Simulation summary

crystal; symmetry; theory; volume [Å³ per atom]
ordered Cd0.2Hg0.2Zn0.6Te; R3m, #160; DFT (LDA); 30.1
Ti4MoCo; Cmmm; HISS+SOC; 15.0